Calculated properties

3C-SiC (space group F-43m), interstitial F, charge +1, no free-carrier scattering, 1e20 defects/cm³; PBEsol (partly with r2SCAN force constants) + T-matrix and Boltzmann transport (remark: the same calculation in r2SCAN missed its lab check on dopants that give free carriers; the defect's scattering is probably a little low; may not be converged in the phonon mesh; from a small supercell, whose images affect the defect strongly; rough, as an atom is too loosely held to be harmonic); lattice thermal conductivity at 200 K 419 W/(m K); lattice thermal conductivity at 400 K 211 W/(m K); lattice thermal conductivity at 600 K 143 W/(m K)